Simulation summary

[ωB97M-V/SMD//B3LYP-D4] first TS of aqueous H2O2-mediated Ga-P bond oxidation in the GaP model cluster Ga(OH)2(H2O)-PH2, 1 further explicit water, etchant at 1 mol/L, multistep oxidation; at this point: Ga-O forms: Wiberg bond order between the central Ga and the leaving P = 0.93, charge of the central Ga in Knizia's intrinsic atomic orbital scheme = 1.09 e, IAO partial charge of the leaving phosphorus atom = -0.23 e, forming-bond Ga–O Wiberg index = 0.07
[ωB97M-V/SMD//B3LYP-D4] INT1 of H2O2 oxidation of the Ga-P bond in the GaP cluster model Ga(OH)2(H2O)-PH2 in water, 3 further explicit waters, etchant at 1 mol/L, multistep oxidation; at this point: with the bond whole and a new group other than water on the metal: Wiberg bond order between the central Ga and the leaving P = 0.96, charge of the central Ga in Knizia's intrinsic atomic orbital scheme = 1.09 e, IAO partial charge of the leaving phosphorus atom = -0.21 e